DFT results

A two-dimensional (2D) nanosheet of TiZrSeS5 in Pm (1 layer) was studied in PBE+D3(BJ) (remark: doubtful), where its electron affinity equals 5.16 eV.